First-principles data

When the cubic Ni2MnIn (331) surface (Fm-3m, No. 225) is calculated with r2SCAN meta-GGA, the work function φ is 4.3 eV.